{"formula": "β-trisilicon tetranitride", "sg": "P63/m", "case": "niobium-on-silicon substitution (Nb_Si), charge +1, atom: Si with 4 N at 1.72 to 1.75 Å, 3.0 Å from the defect", "xc": "PBEsol ΔSCF on r2SCAN geometries", "remark": "such values missed their lab check; the frozen core may make Si's shifts 10 to 20% too large", "core-level Si 2p binding-energy shift (relative to the perfect crystal) [eV]": 0.55}
{"formula": "rutile TiO2 with 2 Ti replaced by Al and 1 oxygen vacancy in a supercell of 8 formula units", "case": "lowest arrangement found, (001) film at -2% biaxial strain, space group Cm, the ideal rutile cell's axes a ≤ b", "xc": "LDA", "remark": "the same calculation in r2SCAN+rVV10 missed its lab check; r2SCAN+rVV10 missed a lab check of how strain shifts anatase's soft mode; undoped rutile TiO2 comes out much too soft", "soft-mode frequency along a [cm-1]": 113, "soft-mode frequency along b [cm-1]": 113, "soft-mode frequency along c [cm-1]": 151, "soft-mode share of the ionic permittivity along a": 0.12, "soft-mode share of the ionic permittivity along b": 0.12, "soft-mode share of the ionic permittivity along c": 0.54}
{"formula": "Si-terminated TiSi(210) slab with SiH3Cl adsorbed (bulk axes b < c < a)", "xc": "RPBE//rev-vdW-DF2", "remark": "the same calculation in rev-vdW-DF2 missed its lab check on binding energies", "harmonic free energy of adsorption at 10 Pa (200 °C) [eV]": 0.74, "harmonic free energy of adsorption at 10 Pa (300 °C) [eV]": 1.00, "harmonic free energy of adsorption at 10 Pa (400 °C) [eV]": 1.26}
{"formula": "amorphous SiO2 with 4.1 OH/nm²", "case": "reaction O-[C6H15Si]* + Ru(EtCp)2 → O-Ru(EtCp)* + [C6H15Si]EtCp (Ru(EtCp)2 = bis(ethylcyclopentadienyl)ruthenium) at a full inhibitor layer of butyl(dimethylamino)dimethylsilane (bound by SiMe2(nBu)(NMe2) + H* → SiC6H15* + C2H7N; 2.1 per nm²), 1.45 nm² cell, gas at 10 Pa", "xc": "transition-state theory on HSE06-D3(BJ)//r2SCAN+rVV10", "remark": "not checked against measurements; from a constrained structure, not a true saddle; one patch of a glass that a learned potential made; the slab has a lower form; with estimated vibrations", "log10 of the rate constant of the reaction from the adsorbed state in s⁻¹ (250 °C)": -33.1}
{"formula": "TiBr4 adsorbed on the Ir(111)(2×2)-O surface with O in fcc hollows at 1/4 ML", "case": "coverage 0.98 per nm², intact", "xc": "vdW-DF2", "remark": "not checked against measurements; at best metastable, as a reacted form is lower in r2SCAN+rVV10; a bond of the surface opens", "adsorption energy (negative if bound) [eV]": -1.60}
{"formula": "pair of neutral F and La atoms in vacuum", "case": "lowest electronic state found, relative to the separate atoms", "xc": "scalar-relativistic Hartree-Fock", "remark": "not checked against measurements; the basis may hold a barely bound electron too tightly", "interaction energy (0.35 Å apart) [eV]": 2555.5}
{"formula": "SiO2 on fully strained Si0.75Ge0.25(001) (a∥ = a_Si)", "case": "Si dangling bond (backed by two Si and one Ge, a centre of the Pb family) near the interface, 0.9 Å into the Si0.75Ge0.25 from interface 1, total charge 0, reaction: Si-H → bare Si + H on a nearby anion", "xc": "r2SCAN + transition-state theory with a kT/h prefactor", "remark": "one path at one site in one model; the same calculation in HSE06 missed its lab check", "log10 of the zero-point-corrected forward rate per second (at 125 °C)": -11.6, "log10 of the zero-point-corrected forward rate per second (at 400 °C)": -1.4}
{"formula": "reaction Ti(N(CH3)2)3* → Ti(N(CH3)2)2* + N(CH3)2* on N/Ti-terminated TiN(100)", "xc": "RPBE//rev-vdW-DF2", "remark": "this method puts whole depositions too far uphill", "reaction energy (each species adsorbed separately) [eV]": 0.68}
{"formula": "reaction GeClI(g) + e⁻ → GeI⁺(g) + Cl(g) + 2e⁻", "xc": "r2SCAN-D4//ωB97X-D3(BJ)", "remark": "not checked against measurements", "thermochemical threshold energy at 0 K [eV]": 11.28}
{"formula": "wurtzite aluminium nitride", "sg": "P63mc", "case": "phosphorus-on-aluminum substitution (P_Al), charge -3, spin 1/2, about C1 symmetry, nucleus: P with 1 N at 1.81 Å and 3 Al at 2.43 to 2.55 Å, part of the defect and with the most spin", "xc": "DD-PBE0 on HSE06 geometries", "remark": "this charge is never the stable one; the isotropic part lacks core polarization", "isotropic ³¹P hyperfine coupling a [MHz]": 389, "axial ³¹P hyperfine coupling b (A∥ = a + 2b) [MHz]": 216}
{"formula": "gas-phase reaction BiPh3 + NH3 → BiPh2(NH2) + C6H6", "xc": "ωB97M-V//PBE0-D3(BJ)", "remark": "not checked against measurements", "reaction enthalpy at 298 K [kJ/mol]": -1.2, "Gibbs energy of reaction at 298 K and 1 bar [kJ/mol]": -8, "Gibbs energy of reaction at 500 K and 1 bar [kJ/mol]": -15, "Gibbs energy of reaction at 700 K and 1 bar [kJ/mol]": -22}
{"formula": "SiClI3 on MnP-type RhSi(011), Si-terminated, in the b < a < c axis setting", "xc": "r2SCAN+rVV10//rev-vdW-DF2", "remark": "the same calculation in rev-vdW-DF2 missed its lab check on binding energies; some starts fell apart, so it may be short-lived", "harmonic free energy of adsorption at 10 Pa (200 °C) [eV]": 0.35, "harmonic free energy of adsorption at 10 Pa (300 °C) [eV]": 0.62, "harmonic free energy of adsorption at 10 Pa (400 °C) [eV]": 0.87}
{"formula": "formation of HCO* and OH* from HCOOH* on ruthenium (0001) precovered with CO at an areal density of 9.8 × 10¹⁴ cm⁻²", "case": "1.02 nm² cell", "xc": "r2SCAN+rVV10//rev-vdW-DF2", "remark": "not checked against measurements", "reaction energy (each species adsorbed separately) [eV]": -0.06}
{"formula": "gas-phase reaction CFCl3 → CFCl2 + Cl", "xc": "ωB97M(2)//PBE0-D3(BJ)", "bond dissociation enthalpy at 298 K [kJ/mol]": 314.9}
{"formula": "TaC", "sg": "Fm-3m", "case": "slip by 1/2[1-10] on (111)", "xc": "RPBE on r2SCAN geometries", "remark": "not checked against measurements", "unstable stacking fault energy (also relaxed sideways) [mJ/m²]": 1514}
{"formula": "Al3Sc(111) slab with one B atom substituted at the Sc site 0.2 Å below its Al/Sc-terminated surface", "case": "B relaxes off the site", "xc": "RPBE on rescaled rev-vdW-DF2 geometries", "remark": "the same calculation in rev-vdW-DF2 missed its lab check on pure metals; metastable, as a structure with a displaced host atom lies lower", "substitution energy (B taken from gaseous BH3 minus 3/2 H2, Sc returned to solid Sc) [eV]": 2.34, "segregation energy (from the like site 4.9 Å deep, negative if this site is favored) [eV]": -0.53}